DFT results

a fit to the RPA's screening (on r2SCAN's bands) gives tetragonal CuBe2BS4 (I-42m) a range-separation parameter μ of 1.36 Å⁻¹. a fit to the RPA's screening (on r2SCAN's bands) predicts that tetragonal CuBe2AlTe4 (I-42m) has a range-separation parameter μ of 1.20 Å⁻¹.